We ran ωB97M-V/SMD//B3LYP-D4 with 12 explicit outer waters plus a DLPNO-CCSD(T) correction found without them on the complexation equilibrium [SnCl2(H2O)4]²⁺ + Cl⁻ ⇌ [SnCl3(H2O)3]⁺ + H2O in water (remark: the same calculation in ωB97M-V/SMD missed its lab check; the method's mean absolute error on like measurements is 2.3 log units) and found that its log10 of the complex formation constant at 25 °C is 5.2.

We ran ωB97M-V/C-PCM//B3LYP-D4 with no outer waters on [Mn(NH2OH)(H2O)5]²⁺(aq) + NH2OH(aq) ⇌ [Mn(NH2OH)2(H2O)4]²⁺(aq) + H2O (ligand, in any protonation state: hydroxylamine) (remark: the same calculation in ωB97M-V/SMD missed its lab check) and found that its log10 of the complex formation constant at 25 °C is 1.0.

We ran ωB97M-V/SMD//B3LYP-D4 with 12 explicit outer waters on the ligand exchange [Fe(H2O)6]³⁺ + F⁻ → [FeF(H2O)5]²⁺ + H2O in water (remark: this method missed its lab check; the method's mean absolute error on like measurements is 1.8 log units) and found that its log10 of the complex formation constant at 25 °C is 3.0 and its ΔG°_rxn(25 °C) is -17.4 kJ mol⁻¹.

We ran r²SCAN-D4/SMD//B3LYP-D4 with no outer waters on the reaction [Au(H2O)2]⁺ + C3H4N2 ⇌ [Au(C3H4N2)(H2O)]⁺ + H2O in aqueous solution (ligand, in any protonation state: imidazole) (remark: the same calculation in ωB97M-V/SMD missed its lab check; the method's mean absolute error on like measurements is 8.8 log units) and found that its log10 of the complex formation constant at 25 °C is 14.8.

We ran ωB97M-V/C-PCM//B3LYP-D4 with no outer waters on the substitution of CHO2⁻ for H2O in aqueous [Al(H2O)6]³⁺ to form [Al(CHO2)(H2O)5]²⁺ (ligand, in any protonation state: formate) (remark: the same calculation in ωB97M-V/SMD missed its lab check) and found that its log10 of the complex formation constant at 25 °C is 18.7.

When the ligand exchange [Fe(H2O)6]³⁺ + Br⁻ → [FeBr(H2O)5]²⁺ + H2O in water is calculated with r²SCAN-D4/SMD//B3LYP-D4 with no outer waters (remark: the same calculation in ωB97M-V/SMD missed its lab check; the method's mean absolute error on like measurements is 8.8 log units), the log10 of the complex formation constant at 25 °C is 13.8.

We ran ωB97M-V/C-PCM//B3LYP-D4 with no outer waters on aqueous complex formation ([Ru(H2O)6]^2+ + C3H2O4^2- = [Ru(C3H2O4)(H2O)4] + 2 H2O) (ligand, in any protonation state: malonate) (remark: the same calculation in ωB97M-V/SMD missed its lab check) and found that its log10 of the complex formation constant at 25 °C is 21.4.

When aqueous complex formation ([Sn(H2O)5]^2+ + C2H6O7P2^2- = [Sn(C2H6O7P2)(H2O)2] + 3 H2O) (ligand, in any protonation state: 1-hydroxyethane-1,1-diphosphonate) is calculated with r²SCAN-D4/SMD//B3LYP-D4 with 12 explicit outer waters (remark: the same calculation in ωB97M-V/SMD missed its lab check; the method's mean absolute error on like measurements is 1.9 log units), the log10 of the complex formation constant at 25 °C is 3.6.

When the complex formation equilibrium [Sc(H2O)7]³⁺ + HPO4²⁻ ⇄ [Sc(HPO4)(H2O)5]⁺ + 2 H2O in aqueous medium (ligand, in any protonation state: phosphate) is calculated with ωB97M-V/SMD//B3LYP-D4 with no outer waters (remark: this method missed its lab check; the method's mean absolute error on like measurements is 8.1 log units), the log10 of the complex formation constant at 25 °C is 22.9 and the ΔG°_rxn(25 °C) is -130.9 kJ mol⁻¹.

We ran r²SCAN-D4/SMD//B3LYP-D4 with 12 explicit outer waters on [Zn(H2O)6]²⁺(aq) + NH3(aq) ⇌ [Zn(NH3)(H2O)5]²⁺(aq) + H2O (remark: the same calculation in ωB97M-V/SMD missed its lab check; the method's mean absolute error on like measurements is 1.9 log units) and found that its log10 of the complex formation constant at 25 °C is 4.9.

We ran r²SCAN-D4/SMD//B3LYP-D4 with no outer waters on the reaction [In(CH3N5)(OH)(H2O)4]²⁺ + CH2N5⁻ ⇌ [In(CH2N5)(CH3N5)(OH)(H2O)3]⁺ + H2O in aqueous solution (ligand, in any protonation state: 5-aminotetrazolate) (remark: the same calculation in ωB97M-V/SMD missed its lab check; the method's mean absolute error on like measurements is 8.8 log units) and found that its log10 of the complex formation constant at 25 °C is 6.8.

We ran ωB97M-V/SMD//B3LYP-D4 with 12 explicit outer waters on the aqueous equilibrium [FeCl(H2O)5]⁺ + Cl⁻ ⇌ [FeCl2(H2O)4] + H2O (remark: this method missed its lab check; the method's mean absolute error on like measurements is 1.8 log units) and found that its log10 of the complex formation constant at 25 °C is 0.5 and its ΔG°_rxn(25 °C) is -2.6 kJ mol⁻¹.

We ran r²SCAN-D4/SMD//B3LYP-D4 with 12 explicit outer waters on the aqueous equilibrium [Fe(H2O)6]²⁺ + C2H6O7P2²⁻ ⇌ [Fe(C2H6O7P2)(H2O)4] + 2 H2O (ligand, in any protonation state: 1-hydroxyethane-1,1-diphosphonate) (remark: the same calculation in ωB97M-V/SMD missed its lab check; the method's mean absolute error on like measurements is 1.9 log units) and found that its log10 of the complex formation constant at 25 °C is 7.6.

We ran r²SCAN-D4/SMD//B3LYP-D4 with 12 explicit outer waters on the aqueous equilibrium [GeF3]⁻ + F⁻ ⇌ [GeF4]²⁻ (remark: the same calculation in ωB97M-V/SMD missed its lab check; the method's mean absolute error on like measurements is 1.9 log units) and found that its log10 of the complex formation constant at 25 °C is -4.8.

When [Mn(NH3)(H2O)5]²⁺(aq) + NH3(aq) ⇌ [Mn(NH3)2(H2O)4]²⁺(aq) + H2O is calculated with ωB97M-V/SMD//B3LYP-D4 with 12 explicit outer waters (remark: this method missed its lab check; the method's mean absolute error on like measurements is 1.8 log units), the log10 of the complex formation constant at 25 °C is 1.6 and the ΔG°_rxn(25 °C) is -9.1 kJ mol⁻¹.

When the reaction [MoCl5(H2O)]⁻ + Cl⁻ ⇌ [MoCl6]²⁻ + H2O in aqueous solution is calculated with LC-ωPBE-D3(BJ)/SMD//B3LYP-D4 with no outer waters (remark: the same calculation in ωB97M-V/SMD missed its lab check; the method's mean absolute error on like measurements is 8.8 log units; a species may have a lower form), the log10 of the complex formation constant at 25 °C is 5.1.

When the reaction [Pb(H2O)6]²⁺ + C6H4N3⁻ ⇌ [Pb(C6H4N3)(H2O)5]⁺ + H2O in aqueous solution (ligand, in any protonation state: benzotriazole) is calculated with ωB97M-V/SMD//B3LYP-D4 with no outer waters (remark: this method missed its lab check; the method's mean absolute error on like measurements is 8.1 log units), the log10 of the complex formation constant at 25 °C is 4.8 and the ΔG°_rxn(25 °C) is -27.4 kJ mol⁻¹.

We ran r²SCAN-D4/SMD//B3LYP-D4 with 12 explicit outer waters on the substitution of CHN4⁻ for H2O in aqueous [In(H2O)6]³⁺ to form [In(CHN4)(H2O)5]²⁺ (ligand, in any protonation state: tetrazolate) (remark: the same calculation in ωB97M-V/SMD missed its lab check; the method's mean absolute error on like measurements is 1.9 log units) and found that its log10 of the complex formation constant at 25 °C is 4.7.

We ran ωB97M-V/SMD//B3LYP-D4 with 12 explicit outer waters on the reaction [Ga(H2O)6]³⁺ + C2H3O3⁻ ⇌ [Ga(C2H3O3)(H2O)4]²⁺ + 2 H2O in aqueous solution (ligand, in any protonation state: glycolate) (remark: this method missed its lab check; the method's mean absolute error on like measurements is 1.8 log units) and found that its log10 of the complex formation constant at 25 °C is 7.7 and its ΔG°_rxn(25 °C) is -43.9 kJ mol⁻¹.

We ran ωB97M-V/SMD//B3LYP-D4 with no outer waters on the aqueous complexation reaction Al(C2H3O2)2(H2O)4⁺ + C2H3O2⁻ = Al(C2H3O2)3(H2O)3⁰ + H2O (ligand, in any protonation state: acetate) (remark: this method missed its lab check; the method's mean absolute error on like measurements is 8.1 log units) and found that its log10 of the complex formation constant at 25 °C is 9.6 and its ΔG°_rxn(25 °C) is -54.7 kJ mol⁻¹.

When the reaction of [Co(H2O)6]²⁺ with C5H10NO2S⁻ in water to give [Co(C5H10NO2S)(H2O)3]⁺ and 3 H2O (ligand, in any protonation state: L-methioninate) is calculated with r²SCAN-D4/SMD//B3LYP-D4 with 12 explicit outer waters (remark: the same calculation in ωB97M-V/SMD missed its lab check; the method's mean absolute error on like measurements is 1.9 log units), the log10 of the complex formation constant at 25 °C is 10.7.

We ran DLPNO-CCSD(T)/CBS//B3LYP-D4 plus ωB97M-V/SMD solvation with no outer waters on the aqueous equilibrium [Au(H2O)2]⁺ + C3H3N2⁻ ⇌ [Au(C3H4N2)(OH)] + H2O (ligand, in any protonation state: pyrazole) (remark: the same calculation in ωB97M-V/SMD missed its lab check; the method's mean absolute error on like measurements is 9.5 log units) and found that its log10 of the complex formation constant at 25 °C is 28.5.

When the ligand exchange [Ga(H2O)6]³⁺ + Cl⁻ → [GaCl(H2O)5]²⁺ + H2O in water is calculated with r²SCAN-D4/SMD//B3LYP-D4 with 12 explicit outer waters (remark: the same calculation in ωB97M-V/SMD missed its lab check; the method's mean absolute error on like measurements is 1.9 log units), the log10 of the complex formation constant at 25 °C is -4.1.

We ran r²SCAN-D4/SMD//B3LYP-D4 with no outer waters on the aqueous equilibrium [Ce(H2O)8]³⁺ + C2H4O7P2⁴⁻ ⇌ [Ce(C2H5O7P2)(OH)(H2O)5]⁻ + 2 H2O (ligand, in any protonation state: 1-hydroxyethane-1,1-diphosphonate) (remark: the same calculation in ωB97M-V/SMD missed its lab check; the method's mean absolute error on like measurements is 8.8 log units; Ce's f orbital was held fixed, which can move it by several kJ/mol) and found that its log10 of the complex formation constant at 25 °C is 30.5.